First-principles data

rev-vdW-DF2 on r²SCAN+rVV10 geometries gives an Rh adatom on a free-standing 1H-MoS$_2$ monolayer with a single top-side S vacancy, biaxially stretched by 2% (remark: the same calculation in r2SCAN+rVV10 missed its lab check) an E$_b$ at the lowest-energy site, relative to the free atom (positive = bound) of 5.15 eV, an energy of the transition state for crossing the sheet, with the free atom as zero of -1.57 eV, a relative energy of the deepest site (zero: adatom on pristine sheet) of -1.76 eV and an energy difference between the penetration transition state and an adatom on the pristine sheet, positive if the transition state is higher of 1.82 eV.
rev-vdW-DF2 on r²SCAN+rVV10 geometries predicts that single Au atom on unsupported 1H-phase MoSe$_2$ monolayer with one substitutional O at an upper-face Se site (remark: the same calculation in r2SCAN+rVV10 missed its lab check) has an E$_b$ at the lowest-energy site, relative to the free atom (positive = bound) of 0.90 eV, an energy of the transition state for crossing the sheet, with the free atom as zero of 2.74 eV, a relative energy of the deepest site (zero: adatom on pristine sheet) of 0.04 eV and an energy difference between the penetration transition state and an adatom on the pristine sheet, positive if the transition state is higher of 3.68 eV.
rev-vdW-DF2 on r²SCAN+rVV10 geometries gives Ga single atom on pristine 1H-phase MoTe$_2$ monolayer, free-standing (remark: the same calculation in r2SCAN+rVV10 missed its lab check) an E$_b$ at the lowest-energy site, relative to the free atom (positive = bound) of 1.24 eV and an energy of the transition state for crossing the sheet, with the free atom as zero of 1.00 eV.
rev-vdW-DF2 on r²SCAN+rVV10 geometries gives one W atom on free-standing pristine monolayer 1H-MoSe2 (remark: the same calculation in r2SCAN+rVV10 missed its lab check; a lower state that displaces an atom of the sheet isn't counted) an E$_b$ at the lowest-energy site, relative to the free atom (positive = bound) of 3.50 eV.
RPBE on r²SCAN+rVV10 geometries gives one In atom on free-standing monolayer 1H-MoS2 with one S vacancy in the upper face (remark: the same calculation in r2SCAN+rVV10 missed its lab check) an E$_b$ at the lowest-energy site, relative to the free atom (positive = bound) of 1.79 eV, an energy of the transition state for crossing the sheet, with the free atom as zero of 5.09 eV, a relative energy of the deepest site (zero: adatom on pristine sheet) of -1.12 eV and an energy difference between the penetration transition state and an adatom on the pristine sheet, positive if the transition state is higher of 5.76 eV.
r²SCAN+rVV10 predicts that one Y atom on substrate-free monolayer 1H-WS$_2$ with a W-centred vacancy complex that includes all six S neighbours, three from each face (remark: this method missed its lab check; the empty opening is metastable) has an E$_b$ at the lowest-energy site, relative to the free atom (positive = bound) of 8.33 eV, an energy of the transition state for crossing the sheet, with the free atom as zero of -7.69 eV, an energy at the most stable site relative to bulk Y of -3.99 eV, a transition-state energy for passing through the sheet, relative to bulk Y of -3.36 eV, a relative energy of the deepest site (zero: adatom on pristine sheet) of -6.35 eV and an energy difference between the penetration transition state and an adatom on the pristine sheet, positive if the transition state is higher of -5.71 eV.
r2SCAN gives the Al-O pair (Al on Mo's site and interstitial O) in Mo (Im-3m) (108-site supercell, 3.34 Å apart, sharing 2 host neighbours, O beside 4 Mo) (remark: not checked against measurements; the interaction reaches far, so further shells and periodic images may matter) a binding energy (positive for attraction) of 0.135 eV.
RPBE on r²SCAN+rVV10 geometries gives one Cr atom on defect-free freestanding single-layer 1T-ZrS$_2$ (remark: the same calculation in r2SCAN+rVV10 missed its lab check) an E$_b$ at the lowest-energy site, relative to the free atom (positive = bound) of 2.47 eV.
HSE06+rVV10 on r²SCAN+rVV10 geometries gives one Mn atom on free-standing monolayer GaS with one S vacancy in the upper face (remark: the same calculation in r2SCAN+rVV10 missed its lab check) an E$_b$ at the lowest-energy site, relative to the free atom (positive = bound) of 2.02 eV, an energy of the transition state for crossing the sheet, with the free atom as zero of 0.26 eV, a relative energy of the deepest site (zero: adatom on pristine sheet) of -2.06 eV and an energy difference between the penetration transition state and an adatom on the pristine sheet, positive if the transition state is higher of 0.22 eV.
HSE06+rVV10 on r²SCAN+rVV10 geometries gives one Hf atom on free-standing pristine hexagonal bilayer SiO2 (remark: the same calculation in r2SCAN+rVV10 missed its lab check; a lower state that displaces an atom of the sheet isn't counted) an E$_b$ at the lowest-energy site, relative to the free atom (positive = bound) of 1.76 eV.
HSE06+rVV10 on r²SCAN+rVV10 geometries predicts that one Ta atom on free-standing monolayer h-BN with a single B vacancy, at 6% biaxial tension (remark: the same calculation in r2SCAN+rVV10 missed its lab check) has an E$_b$ at the lowest-energy site, relative to the free atom (positive = bound) of 12.87 eV and an energy of the transition state for crossing the sheet, with the free atom as zero of -12.86 eV.
PBEsol on rescaled r²SCAN geometries gives a pair of substitutional Cu and In atoms on the Ag sublattice of Ag (silver) (Fm$\bar{3}$m, no. 225) (cell with 108 lattice sites, actual separation 4.13 Å, nominal site separation 4.11 Å, 4 mutual host neighbours) (remark: the same calculation in r2SCAN missed its lab check on indium's pairs in Cu and Ag) a binding energy (positive for attraction) of -0.006 eV.
r²SCAN+rVV10 gives Na single atom on pristine 1H-phase MoTe$_2$ monolayer, free-standing (remark: this method missed its lab check) an E$_b$ at the lowest-energy site, relative to the free atom (positive = bound) of 1.11 eV, an energy of the transition state for crossing the sheet, with the free atom as zero of 2.39 eV, an energy at the most stable site relative to bulk Na of 0.02 eV and a transition-state energy for passing through the sheet, relative to bulk Na of 3.52 eV.
r²SCAN+rVV10 gives one Hf atom on free-standing pristine monolayer 1T-PtS2 (remark: this method missed its lab check) an E$_b$ at the lowest-energy site, relative to the free atom (positive = bound) of 8.40 eV, an energy of the transition state for crossing the sheet, with the free atom as zero of -5.37 eV, an energy at the most stable site relative to bulk Hf of -1.72 eV and a transition-state energy for passing through the sheet, relative to bulk Hf of 1.32 eV.
HSE06+rVV10 on r²SCAN+rVV10 geometries predicts that Nb adatom on porous free-standing graphene lacking one six-atom ring, with 6 in-plane O atoms taking the place of the rim atoms (remark: the same calculation in r2SCAN+rVV10 missed its lab check) has an E$_b$ at the lowest-energy site, relative to the free atom (positive = bound) of 1.55 eV and a relative energy of the deepest site (zero: adatom on pristine sheet) of -0.35 eV.
HSE06+rVV10 on r²SCAN+rVV10 geometries gives one tin atom on a free-standing graphene sheet with a four-atom vacancy (a carbon atom and its three bonded neighbours removed) (remark: the same calculation in r2SCAN+rVV10 missed its lab check) an E$_b$ at the lowest-energy site, relative to the free atom (positive = bound) of 2.44 eV and a relative energy of the deepest site (zero: adatom on pristine sheet) of -1.98 eV.
RPBE on r²SCAN+rVV10 geometries gives Pt adatom on free-standing 1H-WSe$_2$ monolayer with a W monovacancy (remark: the same calculation in r2SCAN+rVV10 missed its lab check) an E$_b$ at the lowest-energy site, relative to the free atom (positive = bound) of 6.41 eV, an energy of the transition state for crossing the sheet, with the free atom as zero of -6.30 eV, a relative energy of the deepest site (zero: adatom on pristine sheet) of -4.67 eV and an energy difference between the penetration transition state and an adatom on the pristine sheet, positive if the transition state is higher of -4.56 eV.
r²SCAN+rVV10 on rev-vdW-DF2 geometries predicts that Au single atom on pristine 1H-phase NbS$_2$ monolayer, free-standing (remark: this method missed its lab check; noisy, as this method makes the sheet falsely magnetic) has an E$_b$ at the lowest-energy site, relative to the free atom (positive = bound) of 1.87 eV and an energy of the transition state for crossing the sheet, with the free atom as zero of 1.23 eV.
RPBE on r²SCAN+rVV10 geometries gives one Ti atom on free-standing monolayer 1T-TiS2 with two S vacancies, one in each face and as close as they can be (remark: the same calculation in r2SCAN+rVV10 missed its lab check; includes a lasting relaxation of the sheet; the empty opening is metastable) an E$_b$ at the lowest-energy site, relative to the free atom (positive = bound) of 4.98 eV, an energy of the transition state for crossing the sheet, with the free atom as zero of -4.07 eV, a relative energy of the deepest site (zero: adatom on pristine sheet) of 0.35 eV and an energy difference between the penetration transition state and an adatom on the pristine sheet, positive if the transition state is higher of 1.25 eV.
r²SCAN+rVV10 gives Sn single atom on pristine 1H-phase WSe$_2$ monolayer, free-standing (remark: this method missed its lab check) an E$_b$ at the lowest-energy site, relative to the free atom (positive = bound) of 0.98 eV, an energy of the transition state for crossing the sheet, with the free atom as zero of 3.95 eV, an energy at the most stable site relative to bulk Sn of 2.41 eV and a transition-state energy for passing through the sheet, relative to bulk Sn of 7.34 eV.
rev-vdW-DF2 on r²SCAN+rVV10 geometries gives one K atom on free-standing monolayer 1H-MoSe2 with two neighbouring empty Se columns (remark: the same calculation in r2SCAN+rVV10 missed its lab check) an E$_b$ at the lowest-energy site, relative to the free atom (positive = bound) of 2.60 eV, an energy of the transition state for crossing the sheet, with the free atom as zero of -0.89 eV, a relative energy of the deepest site (zero: adatom on pristine sheet) of -1.33 eV and an energy difference between the penetration transition state and an adatom on the pristine sheet, positive if the transition state is higher of 0.38 eV.
HSE06+rVV10 on r²SCAN+rVV10 geometries predicts that single Pt atom on free-standing ML 1T-ZrS$_2$ with a top-bottom S vacancy pair at the shortest possible separation (remark: the same calculation in r2SCAN+rVV10 missed its lab check; the empty opening is metastable) has an E$_b$ at the lowest-energy site, relative to the free atom (positive = bound) of 6.69 eV, an energy of the transition state for crossing the sheet, with the free atom as zero of -5.64 eV, a relative energy of the deepest site (zero: adatom on pristine sheet) of -1.89 eV and an energy difference between the penetration transition state and an adatom on the pristine sheet, positive if the transition state is higher of -0.83 eV.
PBEsol on rescaled r²SCAN geometries predicts that the Cu_Al + O_i defect complex in Al (aluminum) (Fm$\bar{3}$m, no. 225) (108-site supercell, pair distance 2.17 Å, no shared host neighbors, O coordinated to 3 Al) (remark: not checked against measurements; takes r2SCAN's k-mesh correction, which is too large for this functional) has a binding energy (positive for attraction) of -0.273 eV.
HSE06+rVV10 on r²SCAN+rVV10 geometries predicts that one In adatom on free-standing monolayer 1T-PtSe$_2$ with one Pt vacancy (remark: the same calculation in r2SCAN+rVV10 missed its lab check; a much deeper state that heals the lattice may be missing; a lower state that displaces an atom of the sheet isn't counted) has an E$_b$ at the lowest-energy site, relative to the free atom (positive = bound) of 2.99 eV and a relative energy of the deepest site (zero: adatom on pristine sheet) of -1.28 eV.
RPBE on rescaled r²SCAN geometries gives the Ti_Ru + C_i defect complex in Ru (ruthenium) (P6$_3$/mmc, no. 194) (supercell of 96 sites, pair distance 4.52 Å, 1 shared host neighbour, C with 6 neighbouring Ru) (remark: not checked against measurements; may not be converged with the k-mesh) a binding energy (positive for attraction) of 0.042 eV.
HSE06+rVV10 on r²SCAN+rVV10 geometries predicts that one Ru atom on substrate-free monolayer 1H-MoS$_2$ with a Mo-centred vacancy complex that includes all six S neighbours, three from each face (remark: the same calculation in r2SCAN+rVV10 missed its lab check; includes a lasting relaxation of the sheet; the empty opening is metastable) has an E$_b$ at the lowest-energy site, relative to the free atom (positive = bound) of 6.08 eV and a relative energy of the deepest site (zero: adatom on pristine sheet) of -3.59 eV.
r²SCAN+rVV10 predicts that one Re atom on suspended graphene with a hexa-vacancy comprising one hexagonal ring (remark: this method missed its lab check; a second code binds it more weakly) has an E$_b$ at the lowest-energy site, relative to the free atom (positive = bound) of 8.29 eV.
rev-vdW-DF2 on r²SCAN+rVV10 geometries gives Pd adatom on free-standing 1H-WSe$_2$ monolayer with a W monovacancy (remark: the same calculation in r2SCAN+rVV10 missed its lab check) an E$_b$ at the lowest-energy site, relative to the free atom (positive = bound) of 5.70 eV, an energy of the transition state for crossing the sheet, with the free atom as zero of -5.66 eV, a relative energy of the deepest site (zero: adatom on pristine sheet) of -3.74 eV and an energy difference between the penetration transition state and an adatom on the pristine sheet, positive if the transition state is higher of -3.70 eV.
r²SCAN+rVV10 gives one Ag atom on free-standing monolayer InSe with one Se vacancy in the upper face (remark: this method missed its lab check) an E$_b$ at the lowest-energy site, relative to the free atom (positive = bound) of 2.10 eV, an energy of the transition state for crossing the sheet, with the free atom as zero of -0.77 eV, an energy at the most stable site relative to bulk Ag of 1.06 eV, a transition-state energy for passing through the sheet, relative to bulk Ag of 2.39 eV, a relative energy of the deepest site (zero: adatom on pristine sheet) of -1.23 eV and an energy difference between the penetration transition state and an adatom on the pristine sheet, positive if the transition state is higher of 0.09 eV.
RPBE on r²SCAN+rVV10 geometries gives one Sr atom on free-standing monolayer 1H-MoS2 with a vacancy of one Mo and three of its S neighbours (cut from the upper face) (remark: the same calculation in r2SCAN+rVV10 missed its lab check) an E$_b$ at the lowest-energy site, relative to the free atom (positive = bound) of 3.36 eV, an energy of the transition state for crossing the sheet, with the free atom as zero of -1.19 eV, a relative energy of the deepest site (zero: adatom on pristine sheet) of -2.82 eV and an energy difference between the penetration transition state and an adatom on the pristine sheet, positive if the transition state is higher of -0.64 eV.
r²SCAN+rVV10 predicts that a single Y atom on free-standing graphene with a three-atom vacancy (remark: this method missed its lab check) has an E$_b$ at the lowest-energy site, relative to the free atom (positive = bound) of 7.34 eV, an energy of the transition state for crossing the sheet, with the free atom as zero of -6.66 eV, an energy at the most stable site relative to bulk Y of -3.00 eV, a transition-state energy for passing through the sheet, relative to bulk Y of -2.32 eV, a relative energy of the deepest site (zero: adatom on pristine sheet) of -5.59 eV and an energy difference between the penetration transition state and an adatom on the pristine sheet, positive if the transition state is higher of -4.91 eV.
rev-vdW-DF2 on r²SCAN+rVV10 geometries gives one Ca atom on free-standing graphene with a Stone-Wales defect (remark: the same calculation in r2SCAN+rVV10 missed its lab check) an E$_b$ at the lowest-energy site, relative to the free atom (positive = bound) of 2.00 eV, an energy of the transition state for crossing the sheet, with the free atom as zero of 5.75 eV, a relative energy of the deepest site (zero: adatom on pristine sheet) of -1.09 eV and an energy difference between the penetration transition state and an adatom on the pristine sheet, positive if the transition state is higher of 6.67 eV.